Formula  Symmetry  Case  Method  Remark  Result
CaLa2PtAl3Ge2  Amm2  -  PET-OMat-S (machine-learned potential)  -  formation enthalpy -0.8 eV atom⁻¹
AlAs$_3$Ga$_2$In$_2$P$_2$  Cm  -  HSE06  -  theoretical energy gap 1.5 eV
PtV$_5$  Cmmm  -  MACE-MPA-0 (machine-learned potential)  -  cell volume per atom 14 Å3/atom
VRh2Ni  P4/mmm  -  GGA-PBEsol  -  lowest Γ-point phonon frequency excluding acoustic modes (imaginary reported as negative) 135.5 1/cm
As$_2$Ga$_2$In$_5$P$_5$  R3m  at p = 1 GPa  r2SCAN+D3(BJ)-ATM  -  cell volume per atom 24 Å3/atom
GeNiTi  P-62m  cell parameters taken from TiPdGe  HSE06  -  electronic DOS in a window of about ±0.2 eV centered on the Fermi energy 0.289 states/eV per atom
Al$_3$Nb$_2$Pt  P6$_3$/mmc  -  GGA-PBEsol  -  cell volume per atom 15 Å3/atom
BaCuLuSe$_3$  Cmcm  -  PET-MAD-S 1.6 (machine-learned potential)  without LO-TO splitting  highest-frequency Γ mode without LO–TO splitting 194 1/cm
Al5As2Sb3  I-4m2  -2% biaxial strain in the (001) plane  r²SCAN  without LO-TO splitting  highest-frequency Γ mode without LO–TO splitting 373 1/cm
Cd$_3$SeTe$_4$Zn$_2$  I-4m2  -  GGA-PBEsol  -  hole conductivity effective mass (directional harmonic mean) 0.150 m_e; Voigt–Reuss–Hill shear modulus 17.16 GPa; aggregate Young's modulus Y (VRH) 45.84 GPa; elastic constant C$_{11}$ 74.03 GPa; elastic constant C$_{12}$ 26.19 GPa
TiSiO4  I-4  -  rigid-ion Morse (force field)  -  Voigt–Reuss–Hill shear modulus 34.40 GPa; aggregate Young's modulus Y (VRH) 93.33 GPa; elastic constant C$_{11}$ 132.7 GPa; elastic constant C$_{12}$ 96.51 GPa; elastic constant C$_{44}$ 52.79 GPa; Poisson's ratio (Voigt–Reuss–Hill average) 0.357
L12 NbRu$_3$  Pm-3m  -  r²SCAN  without LO-TO splitting  highest-frequency Γ mode without LO–TO splitting 201 1/cm
AlAs$_4$Ga$_2$In  Amm2  -1% [100] uniaxial strain  r2SCAN+D4  -  cell volume per atom 24 Å3/atom
NbTa  Cmmm  -  LDA (VWN)  -  electronic DOS in a window of about ±0.2 eV centered on the Fermi energy 1.424 states/eV per atom; Fermi velocity averaged over the Fermi surface 5.375 10⁵ m/s
N$_3$NbTaTi  Amm2  cell parameters taken from TaNbVN$_3$  GGA-PBEsol  -  mean nearest-neighbor separation 2.155 Å; average Ti-site bond length (6 nearest neighbors) 2.150 Å
BaMgSi3  I-4m2  -  OFR2  -  cell volume per atom 22 Å3/atom
monochlorosilane (SiH$_3$Cl)  Cmc2$_1$  at p = 4 GPa  vdW-DF-cx  -  lowest Γ-point phonon frequency excluding acoustic modes (imaginary reported as negative) 81.01 1/cm
B2 RuAl  Pm-3m  +4.5% shear strain between [001] and [110]  GGA-PBEsol  without LO-TO splitting  highest-frequency Γ mode without LO–TO splitting 356 1/cm
Ga$_3$In$_2$P$_4$Sb  R3m  +1.6% biaxial strain parallel to (0001)  GGA-PBEsol  without LO-TO splitting  highest-frequency Γ mode without LO–TO splitting 354 1/cm
Au$_2$MgSc  P4/mmm  -  LDA  -  cell volume per atom 18 Å3/atom
CCo$_2$Si$_2$Y$_2$  C2/m  at p = 1.5 GPa  GGA-PBEsol  -  lowest Γ-point phonon frequency excluding acoustic modes (imaginary reported as negative) 154.8 1/cm
RhTa  P2$_1$/m  -  GGA-PBEsol  -  K$_0$ 250 GPa
half-Heusler CuMgSb  -  -  HSE06  -  highest Gamma-point phonon wavenumber of the calculated cell 224.1 1/cm
La2C2P4ClF  Pm  -  GGA-PBEsol  doubtful: the gap is so narrow that the bands may be crossed or inverted  theoretical min. direct gap 0.346 eV